LDA gives Ag1 Cl3 Na2 (P-3m1, trigonal) an elastic stiffness c13 of 34.22 GPa, an elastic stiffness c33 of 50.54 GPa, an elastic stiffness c44 of 21.57 GPa, a polycrystalline Poisson's ratio ν (Hill average) of 0.334, a polycrystalline P-wave velocity of 4.143 km/s and an isotropic aggregate V_S of 2.069 km/s.

PBEsol predicts that AuSn (P4/mmm) has an elastic stiffness c13 of 90.79 GPa, an elastic stiffness c33 of 98.37 GPa, an elastic stiffness c44 of 9.53 GPa, a polycrystalline Poisson's ratio ν (Hill average) of 0.468, a polycrystalline P-wave velocity of 2.847 km/s and an isotropic aggregate V_S of 0.695 km/s. In experiments on AuSn (δ, P63/mmc), the Poisson's ratio is 0.3 (bulk specimen, resonance).

r2SCAN predicts that Fe2 La1 Si1 (P63/mmc, hexagonal) has an elastic stiffness c13 of 51.08 GPa, an elastic stiffness c33 of 133.6 GPa, an elastic stiffness c44 of 14.92 GPa, a max. atomic spin moment m_s of 2.020 Bohr magnetons, a polycrystalline Poisson's ratio ν (Hill average) of 0.279 and a polycrystalline P-wave velocity of 4.161 km/s.

HSE06 gives Ag1 O4 Re1 (I41cd, tetragonal) (remark: doubtful: it relaxed to a cell whose proportions differ from the given one's by over 8%) an elastic stiffness c13 of 28.02 GPa, an elastic stiffness c33 of 64.62 GPa, an elastic stiffness c44 of 6.70 GPa, a polycrystalline Poisson's ratio ν (Hill average) of 0.384, a polycrystalline P-wave velocity of 2.359 km/s and an isotropic aggregate V_S of 1.024 km/s.

r2SCAN gives Mg1 S3 Se2 Zn4 (R3m, rhombohedral) an elastic stiffness c13 of 40.65 GPa, an elastic stiffness c33 of 125.7 GPa, an elastic stiffness c44 of 25.02 GPa, a polycrystalline Poisson's ratio ν (Hill average) of 0.312, a polycrystalline P-wave velocity of 5.079 km/s and an isotropic aggregate V_S of 2.656 km/s.

r2SCAN gives Li1 Na1 Nb2 S4 (P-3m1, trigonal) an elastic stiffness c13 of 35.96 GPa, an elastic stiffness c33 of 143.4 GPa, an elastic stiffness c44 of 47.52 GPa, a polycrystalline Poisson's ratio ν (Hill average) of 0.222, a polycrystalline P-wave velocity of 6.183 km/s and an isotropic aggregate V_S of 3.696 km/s.

PBEsol gives Al1 Ba1 Cu2 (R-3m, rhombohedral) an elastic stiffness c13 of 20.28 GPa, an elastic stiffness c33 of 82.90 GPa, an elastic stiffness c44 of 9.14 GPa and a polycrystalline Poisson's ratio ν (Hill average) of 0.314.

r2SCAN+D3(BJ) predicts that Ag2 I6 Te1 (R-3, rhombohedral) has an elastic stiffness c13 of 9.44 GPa, an elastic stiffness c33 of 21.01 GPa, an elastic stiffness c44 of 5.99 GPa and a polycrystalline Poisson's ratio ν (Hill average) of 0.299.

PBEsol gives Bi2 Cu1 K4 Rb1 (R-3m, rhombohedral) an elastic stiffness c13 of 4.23 GPa, an elastic stiffness c33 of 37.51 GPa, an elastic stiffness c44 of 0.93 GPa and a polycrystalline Poisson's ratio ν (Hill average) of 0.364.

r2SCAN+rVV10 predicts that SnPAs2 (R3m) has an elastic stiffness c13 of 23.19 GPa, an elastic stiffness c33 of 30.78 GPa, an elastic stiffness c44 of 7.68 GPa and a polycrystalline Poisson's ratio ν (Hill average) of 0.323.

rVV10+U predicts that Ag2 O4 U1 (I4/mmm, tetragonal) has an elastic stiffness c13 of 71.70 GPa, an elastic stiffness c33 of 162.8 GPa, an elastic stiffness c44 of 1.94 GPa and a polycrystalline Poisson's ratio ν (Hill average) of 0.431.

r2SCAN predicts that Ga1 Pd2 Pt1 (P4/mmm, tetragonal) has an elastic stiffness c13 of 174.5 GPa, an elastic stiffness c33 of 252.6 GPa, an elastic stiffness c44 of 81.20 GPa, a polycrystalline Poisson's ratio ν (Hill average) of 0.368, a polycrystalline P-wave velocity of 4.530 km/s and an isotropic aggregate V_S of 2.070 km/s.

PBEsol gives Au2 Sr1 (P6/mmm, hexagonal) an elastic stiffness c13 of 37.44 GPa, an elastic stiffness c33 of 52.22 GPa, an elastic stiffness c44 of 23.15 GPa, a polycrystalline Poisson's ratio ν (Hill average) of 0.356, a polycrystalline P-wave velocity of 2.806 km/s and an isotropic aggregate V_S of 1.328 km/s.

r2SCAN predicts that BaYAlO4 (I4mm) has an elastic stiffness c13 of 75.26 GPa, an elastic stiffness c33 of 169.4 GPa, an elastic stiffness c44 of 79.90 GPa, a polycrystalline Poisson's ratio ν (Hill average) of 0.250, a polycrystalline P-wave velocity of 6.359 km/s and an isotropic aggregate V_S of 3.671 km/s.

PBEsol predicts that Mn5 P3 (I4/mcm, tetragonal) has an elastic stiffness c13 of 142.5 GPa, an elastic stiffness c33 of 206.7 GPa, an elastic stiffness c44 of 92.63 GPa, a max. atomic spin moment m_s of 1.762 Bohr magnetons, a polycrystalline Poisson's ratio ν (Hill average) of 0.314 and a polycrystalline P-wave velocity of 5.737 km/s.

r2SCAN predicts that Ag3 Mn3 Se8 V1 (R-3m, rhombohedral) has an elastic stiffness c13 of 48.70 GPa, an elastic stiffness c33 of 80.67 GPa, an elastic stiffness c44 of 12.20 GPa, a max. atomic spin moment m_s of 4.038 Bohr magnetons, a polycrystalline Poisson's ratio ν (Hill average) of 0.377 and a polycrystalline P-wave velocity of 3.691 km/s.

PBEsol gives CeLi2In (P4/mmm) an elastic stiffness c13 of 25.56 GPa, an elastic stiffness c33 of 34.91 GPa, an elastic stiffness c44 of 32.93 GPa, a polycrystalline Poisson's ratio ν (Hill average) of 0.190, a polycrystalline P-wave velocity of 3.521 km/s and an isotropic aggregate V_S of 2.178 km/s.

PBEsol predicts that RbSbTe2 (R3m) has an elastic stiffness c13 of 19.09 GPa, an elastic stiffness c33 of 48.73 GPa, an elastic stiffness c44 of 17.13 GPa, a polycrystalline Poisson's ratio ν (Hill average) of 0.275, a polycrystalline P-wave velocity of 3.024 km/s and an isotropic aggregate V_S of 1.685 km/s.

r2SCAN predicts that O4 Si1 Sr2 (I4/mmm, tetragonal) has an elastic stiffness c13 of 90.32 GPa, an elastic stiffness c33 of 254.6 GPa, an elastic stiffness c44 of 75.17 GPa, a polycrystalline Poisson's ratio ν (Hill average) of 0.248, a polycrystalline P-wave velocity of 6.966 km/s and an isotropic aggregate V_S of 4.030 km/s.

HSEsol predicts that Au1 Pd2 Sn1 (P4/mmm, tetragonal) (remark: doubtful: it relaxed to a cell whose proportions differ from the given one's by over 8%) has an elastic stiffness c13 of 170.4 GPa, an elastic stiffness c33 of 192.9 GPa, an elastic stiffness c44 of 78.30 GPa, a polycrystalline Poisson's ratio ν (Hill average) of 0.411, a polycrystalline P-wave velocity of 3.965 km/s and an isotropic aggregate V_S of 1.544 km/s.

PBEsol gives Cs2 I6 Mo1 (P-3m1, trigonal) an elastic stiffness c13 of 4.01 GPa, an elastic stiffness c33 of 21.22 GPa, an elastic stiffness c44 of 2.22 GPa, a max. atomic spin moment m_s of 1.532 Bohr magnetons, a polycrystalline Poisson's ratio ν (Hill average) of 0.320 and a polycrystalline P-wave velocity of 1.878 km/s.

PBEsol predicts that Al2 Ba1 O8 Ti2 (P-3, trigonal) has an elastic stiffness c13 of 53.48 GPa, an elastic stiffness c33 of 100.7 GPa, an elastic stiffness c44 of 23.89 GPa, a polycrystalline Poisson's ratio ν (Hill average) of 0.339, a polycrystalline P-wave velocity of 5.911 km/s and an isotropic aggregate V_S of 2.919 km/s.

PBEsol gives Ba1 F1 Li1 Se1 (P4/nmm, tetragonal) an elastic stiffness c13 of 33.32 GPa, an elastic stiffness c33 of 54.03 GPa, an elastic stiffness c44 of 33.28 GPa, a polycrystalline Poisson's ratio ν (Hill average) of 0.253, a polycrystalline P-wave velocity of 4.070 km/s and an isotropic aggregate V_S of 2.340 km/s.

r2SCAN predicts that Sr2AsI (R-3m) has an elastic stiffness c13 of 16.63 GPa, an elastic stiffness c33 of 44.10 GPa, an elastic stiffness c44 of 17.26 GPa, a polycrystalline Poisson's ratio ν (Hill average) of 0.238, a polycrystalline P-wave velocity of 3.522 km/s and an isotropic aggregate V_S of 2.066 km/s.